DFT results

r²SCAN+D3(BJ)-ATM run on K2AgAuTe2 (#187) finished: formation energy from the elements = -0.76 eV per atom
HSE06 hybrid DFT run on Ti2Mo2C3N (#166) finished: formation energy from the elements = -0.70 eV per atom
r2SCAN meta-GGA run on Sc3Hf2TaIr6 (#65) finished: formation energy from the elements = -0.96 eV per atom
DFT (PBEsol) run on ordered Zr0.5Ti0.5NiSi (#160) finished: formation energy from the elements = -0.82 eV per atom
PET-OMat-S (machine-learned potential) run on MgIn2AlSn2 (#72) finished: formation energy from the elements = 0.00 eV per atom
DFT-LDA run on ZrTaS2Te2 (#156) (remark: doubtful: it includes the strain energy of another functional's geometry) finished: formation energy from the elements = -0.98 eV per atom
PET-MAD-S 1.6 (machine-learned potential) run on Sc2TaC2 (#15) finished: formation energy from the elements = -0.76 eV per atom
DFT-LDA run on Y5Sc3Sb6As2 (#166) (remark: doubtful: it includes the strain energy of another functional's geometry) finished: formation energy from the elements = -1.20 eV per atom
HSE06 hybrid DFT run on LuTi3N4 (P63/mmc) finished: formation energy from the elements = -1.76 eV per atom
r2SCAN meta-GGA run on CsBiS2 (#160) finished: formation energy from the elements = -0.89 eV per atom
RPA@PBEsol run on L12 MnPt3 (remark: doubtful: it includes the strain energy of another functional's geometry) finished: formation energy from the elements = -0.46 eV per atom
rev-vdW-DF2 run on As2SeS2O2 (C2/c) finished: formation energy from the elements = -0.41 eV per atom
PET-OMAD-S (machine-learned potential) run on Ga4Al3P2As5 (#44) finished: formation energy from the elements = -0.38 eV per atom
DFT-LDA run on TiSn2NbSe8 (#156) finished: formation energy from the elements = -0.62 eV per atom
DFT (PBEsol) run on Ca4BiTe2Br (#67) finished: formation energy from the elements = -1.50 eV per atom
RPA@r²SCAN run on CuCNO (#186) finished: formation energy from the elements = -0.14 eV per atom